Simulation summary

a mean-field microkinetic model on rev-vdW-DF2 (worse than guessing on published processes) predicts that thermal ALD of CuAl2 on Al/Cu-terminated θ-CuAl2(101) from [Cu(iPr-amd)]2, then AlCl3, then H2 (doses: 10 Pa for 2 s then 100 Pa for 10 s then 100 Pa for 10 s, with 5 s purges, iPr-amd: N,N'-diisopropylacetamidinate) (remark: this model missed its lab check; growth from the precursor alone may be false; the precursor already loosens a ligand as it lands; the model has no sink for the precursor's carbon, so any that stays limits growth; saturation is unsure, as dense layers rebuild the surface; unlimited, CVD-like growth from an endless supply of gas, off the film's composition, with solid C favoured) has a net Al GPC at 400 °C of 0.00 atoms/nm² and a net Cu GPC at 400 °C of 5.7 atoms/nm².

a mean-field microkinetic model on r2SCAN+rVV10//rev-vdW-DF2 (worse than guessing on published processes) predicts that thermal ALD of TiAl on Al-terminated γ-TiAl(110) from TiI4, then Al(CH3CH(CH2)CH3)3 (doses: 10 Pa for 2 s then 100 Pa for 10 s, with 5 s purges) (remark: this model missed its lab check; saturation is unsure, as dense layers rebuild the surface; the slab's lower magnetic state isn't used; no growth of TiAl, with solid C favoured; that may be false, as this functional puts deposition too far uphill; the co-reactant alone keeps depositing its own metal) has a net Al GPC at 400 °C of 0.020 atoms/nm² and a net Ti GPC at 400 °C of 0.00 atoms/nm².